DFT results

rev-vdW-DF2 run on PbCdBr4 (lead cadmium bromide) (P2/m, no. 10), 2D sheet, 1-layer-thick film finished: mean NN distance = 2.856 Å, vertical distance between the top and bottom atoms = 3.369 Å, cell parameter a = 4.154 Å, lattice constant b = 7.368 Å
DFT (PBE) run on cubic SnTe, (0 0 1) surface, 16.0 Å thick film finished: mean NN distance = 3.067 Å, film thickness measured between the outermost atomic centers = 12.77 Å, smallest interatomic separation = 3.005 Å
DFT (PBEsol) run on GeO2 (I4_1/amd, no. 141), (0 0 1) surface, 6.8 Å thick film finished: mean NN distance = 1.893 Å, film thickness measured between the outermost atomic centers = 5.540 Å, smallest interatomic separation = 1.869 Å
DFT (PBE) run on YGa2 (P6/mmm), (11-20) surface, 4.2 Å film finished: mean NN distance = 2.778 Å, film thickness measured between the outermost atomic centers = 2.415 Å, smallest interatomic separation = 2.623 Å
DFT (PBEsol) run on Ti-Pt compound TiPt3, film, in (111) orientation,, thickness ~9 Å, Ni replacing the outermost Pt atoms finished: mean NN distance = 2.476 Å, vertical distance between the top and bottom atoms = 6.339 Å, nearest-neighbour distance from a substitution site to the rest of the slab = 2.385 Å
DFT (PBEsol) run on BiSbTe4 (C2/m, no. 12), (0 1 0) surface, 4.6 Å thick film finished: mean NN distance = 2.811 Å, film thickness measured between the outermost atomic centers = 2.432 Å, smallest interatomic separation = 2.763 Å
DFT (PBE) run on TiNbO4 (titanium niobium oxide) (Cmmm, no. 65), (0 1 0) surface, 6.8 Å thick film finished: mean NN distance = 1.924 Å, film thickness measured between the outermost atomic centers = 6.245 Å, smallest interatomic separation = 1.871 Å
DFT (PBEsol) run on antifluorite Li2Te, (1 1 1) surface, 14.9 Å thick film finished: mean NN distance = 2.761 Å, film thickness measured between the outermost atomic centers = 12.59 Å, smallest interatomic separation = 2.714 Å
DFT (PBEsol) run on ScInN2 (I41/amd), (001) surface, 4.5 Å film finished: mean NN distance = 2.189 Å, film thickness measured between the outermost atomic centers = 2.380 Å, smallest interatomic separation = 2.090 Å
DFT (PBEsol) run on hcp Ru (P6_3/mmc, no. 194), (10-10) surface, 9.3 Å thick film finished: mean NN distance = 2.592 Å, film thickness measured between the outermost atomic centers = 7.528 Å, smallest interatomic separation = 2.573 Å
DFT (PBE) run on ordered CdSe0.2Te0.8 (R3m, no. 160), (11-20) surface, 9.2 Å thick film finished: mean NN distance = 2.761 Å, film thickness measured between the outermost atomic centers = 7.549 Å, smallest interatomic separation = 2.621 Å
DFT (PBEsol) run on Ag-Cu-Al compound Ag2Cu2Al (I4mm, no. 107), (1 1 0) surface, 4.2 Å thick film finished: mean NN distance = 2.513 Å, film thickness measured between the outermost atomic centers = 2.424 Å, smallest interatomic separation = 2.436 Å
DFT (PBEsol) run on Th-Al compound Th2Al, film, in (101) orientation,, thickness ~11 Å, Y replacing the outermost Th atoms finished: mean NN distance = 3.016 Å, vertical distance between the top and bottom atoms = 9.582 Å, nearest-neighbour distance from a substitution site to the rest of the slab = 2.977 Å
DFT (PBEsol) run on GaLi2PTe (P4/mmm, no. 123), (1 1 0) surface, 7.6 Å thick film finished: mean NN distance = 2.521 Å, film thickness measured between the outermost atomic centers = 5.481 Å, smallest interatomic separation = 2.385 Å
DFT (PBEsol) run on anatase HfO2, (0 0 1) surface, 10.5 Å thick film finished: mean NN distance = 2.057 Å, film thickness measured between the outermost atomic centers = 8.867 Å, smallest interatomic separation = 2.050 Å
DFT (PBEsol) run on YAP (AlYO3), (1 0 0) surface, 10.7 Å thick film finished: mean NN distance = 1.944 Å, film thickness measured between the outermost atomic centers = 9.813 Å, smallest interatomic separation = 1.822 Å
PBE+D3(BJ) run on 2H epsilon-GaSe, 2D sheet, 4 ML finished: mean NN distance = 2.461 Å, vertical distance between the top and bottom atoms = 28.61 Å, average spacing between neighboring layers = 7.935 Å
DFT (PBE) run on Heusler SnCo2Ti (Fm-3m, no. 225), (1 1 0) surface, 6.5 Å thick film finished: mean NN distance = 2.521 Å, film thickness measured between the outermost atomic centers = 4.774 Å, smallest interatomic separation = 2.452 Å
DFT (r2SCAN) run on Al4AsSb3 (R3m), (11-20) surface, 8.5 Å film finished: mean NN distance = 2.573 Å, film thickness measured between the outermost atomic centers = 7.159 Å, smallest interatomic separation = 2.417 Å
DFT (PBEsol) run on ordered In0.8Ga0.2As0.8Sb0.2 (R3m, no. 160), (11-20) surface, 6.5 Å thick film finished: mean NN distance = 2.594 Å, film thickness measured between the outermost atomic centers = 4.860 Å, smallest interatomic separation = 2.421 Å
DFT (PBEsol) run on hexagonal Pt2Si, (10-10) surface, 11.2 Å thick film finished: mean NN distance = 2.400 Å, film thickness measured between the outermost atomic centers = 9.559 Å, smallest interatomic separation = 2.303 Å
DFT (PBEsol) run on ordered SrZr0.5Ti0.5O3 (I4/m, no. 87), (1 0 0) surface, 8.4 Å thick film finished: mean NN distance = 2.040 Å, film thickness measured between the outermost atomic centers = 7.624 Å, smallest interatomic separation = 1.760 Å
DFT (PBEsol) run on GaBSb2 (R3m, no. 160), (11-20) surface, 4.0 Å thick film finished: mean NN distance = 2.296 Å, film thickness measured between the outermost atomic centers = 2.944 Å, smallest interatomic separation = 2.177 Å
DFT (PBEsol) run on Ta5As4 (tantalum arsenide) (I4/m, no. 87), (1 1 0) surface, 20.8 Å thick film finished: mean NN distance = 2.622 Å, film thickness measured between the outermost atomic centers = 18.56 Å, smallest interatomic separation = 2.580 Å